DFT results

| Compound | Symmetry | Case | Functional | Remark | Result |
|---|---|---|---|---|---|
| VW(001) | #74 | film thickness 4.3 Å | r²SCAN | - | DOS near EF (about ±0.2 eV) 1.342 states/eV per atom |
| ZrV4Ru5(110) | #123 | film thickness 4.2 Å | GAM | doubtful | DOS near EF (about ±0.2 eV) 1.197 states/eV per atom |
| Cs2LiTlCl6 | #225 | neutral missing cesium atom, 30-atom supercell | PBEsol | doubtful | net spin magnetisation per cell 0.013 Bohr magnetons; largest local spin magnetic moment μ_spin 0.002 Bohr magnetons |
| HgRhF6 | #148 | gold-on-mercury substitution, 1 out of 4 | PBEsol | - | DOS near EF (about ±0.4 eV) 0.612 states/eV per atom; spin polarization P close to the Fermi level -47.86 %; net spin magnetisation per cell 4.979 Bohr magnetons; largest local spin magnetic moment μ_spin 0.626 Bohr magnetons |